Calculated properties

formula	symmetry	system	functional	remark	result
bare MnO(100)	-	reaction Mn* + Zn(CH3)2(g) → [1 Zn in Mn's place]* + Mn(CH3)2(g) at a top Mn atom (originally bonded to 5 O), 1.35 nm² cell	HSE06-D3(BJ)//r²SCAN+rVV10	not checked against measurements	reaction energy of the conversion 2.18 eV
amorphous ternary oxide containing indium and gallium in a mole ratio of 1 to 1	-	In atom (bonded to 6 O; 3.53 Å from the defect) at interstitial H (charge +1; as a hydroxyl; nearest metals Ga at 2.4 Å, In at 2.7 Å, Ga at 2.8 Å, In at 2.9 Å and In at 3.1 Å)	r²SCAN	such values missed their lab check, which had only other elements; a learned potential made the glass; includes a lasting rearrangement of the glass	quadrupole coupling C_Q of ¹¹⁵In -207 MHz; field-gradient asymmetry η 0.49
HBr/Ge(100) at a coverage of 1.6 HBr per nm², starting from the clean p(2×2) buckled-dimer surface	-	reaction HBr(g) → HBr(surface, split or whole), 1.28 nm² cell	r²SCAN+rVV10	this method missed its lab check on metals	mean reaction energy (from zero up to this coverage) -2.16 eV; mean reaction energy (from 0.8 per nm² up to this coverage) -2.17 eV
nickel monosilicide (NiSi)	#62	P hopping between interstitial positions, at rest P takes a site of Ni and pushes that atom out	r²SCAN+rVV10 on rescaled r²SCAN geometries	not checked against measurements; reaching this path from the most stable site may cost more	migration barrier for diffusion along [010] (without zero-point energy) 1.60 eV; migration barrier for diffusion along [010] (with zero-point energy from r2SCAN) 1.59 eV
gaseous MoO2Cl(OMe)	-	name: chloro(methoxo)dioxomolybdenum	ωB97X-D3(BJ)	-	Hirshfeld charge on the Mo atom 0.95 e; Hirshfeld charge on each lone O on the central Mo -0.34 e; Hirshfeld charge on the Cl atom -0.19 e; Hirshfeld charge on the methoxo ligand -0.10 e
dissociative electron ionisation of an isolated SnH3Br molecule giving neutral SnH3, Br⁺ and 2 outgoing electrons	-	-	PBE0-D3(BJ)//ωB97X-D3(BJ)	not checked against measurements	thermochemical threshold energy at 0 K 15.14 eV
SnO2 (P42/mnm) doped on the O site at an atomic ratio H/(H + O) = 1.56% (8.6×10²⁰ cm⁻³)	-	periodic array of neutral dopants, at the undoped r2SCAN lattice, no spin-orbit coupling	LAK on r²SCAN geometries	not checked against measurements	Fermi level above the conduction band edge (undoped host with as many electrons in jellium) 1.076 eV
O interstitial at the coincidence-site interface between Si-terminated CoSi2(111) and N-terminated WC-type TaN(0001)	-	one solute atom per 0.86 nm², matched at 7:12 surface cells, rotated by 10.9°, TaN strained by -2.2% and -2.2%	GGA-PBEsol	the same calculation in r2SCAN missed its lab check; an idealized interface, with no sites tried inside the TaN; a lower structure may exist; the clean interface may be only metastable; the fracture surfaces are metastable; a lower, rearranged form isn't counted; the conductor would break within itself first	Rice-Wang change in the work of separation per solute atom (negative if embrittling) (solute on the TaN fracture surface) -0.90 eV
bare Ru(0001)	-	reaction Ru(tmm)(CO)3 → Ru(tmm)(CO)2* + CO* (Ru(tmm)(CO)3 = tricarbonyl(trimethylenemethane)ruthenium) at a full inhibitor layer of ethanethiol (bound by EtSH → C2H5S* + ½ H2; 6.3 per nm²), less one molecule per cell,, 1.57 nm² cell, gas at 10 Pa	transition-state theory on optB88-vdW//r²SCAN+rVV10	not checked against measurements; a spectator ligand has slipped on or left its metal; from a constrained structure, not a true saddle; the inhibitors move aside, over an unknown barrier; the product can fall back, so it assumes a further step that takes 1 s; the top may be a constrained point on the way into the layer; with estimated vibrations	log10 of the net rate per site in s⁻¹, ignoring competing reactions (150 °C) -19.5; log10 of the net rate per site in s⁻¹, ignoring competing reactions (250 °C) -17.4; log10 of the net rate per site in s⁻¹, ignoring competing reactions (350 °C) -16.9
α-quartz germanium(IV) oxide	#152	vacant O site, charge +1, spin 1/2, about C1 symmetry, nucleus: Ge with 4 O at 1.74 to 1.75 Å, 3.18 Å from the atom with the most spin	PBEsol on HSE06 geometries	this charge is never the stable one; the isotropic part lacks core polarization	isotropic ⁷³Ge hyperfine coupling a -31.1 MHz; axial ⁷³Ge hyperfine coupling b (A∥ = a + 2b) -1.11 MHz
bare C54-phase TiSi2(001)	-	C atom (bonded to 2 H, C and Al; one of 2 alike) of intact adsorbed AlEt3, coverage 0.64 per nm²	r²SCAN ΔSCF on r²SCAN+rVV10 geometries	not checked against measurements; the thin slab distorts; the surface is metastable, as it has a lower form	core-level C 1s binding-energy shift (relative to C bonded to 2 H, C and Al in gaseous AlEt3, after adding the adsorbate-free surface's work function) -1.90 eV; initial-state part of the C 1s shift (relative to C bonded to 2 H, C and Al in gaseous AlEt3, after adding the adsorbate-free surface's work function) 0.04 eV; final-state (screening) part of the C 1s shift (relative to C bonded to 2 H, C and Al in gaseous AlEt3, after adding the adsorbate-free surface's work function) -1.94 eV
the reaction Sc(CH3CH(CH2)CH3)Cp2* → Sc(CH3C(CH2)CH3)Cp2* + H* on Al/Sc-terminated Al3Sc(111)	-	-	harmonic transition-state theory on optB88-vdW//rev-vdW-DF2	the same calculation in rev-vdW-DF2 missed its lab check on barriers	log10 of the backward rate constant in s⁻¹ (300 °C, per site at unit coverages) 8.4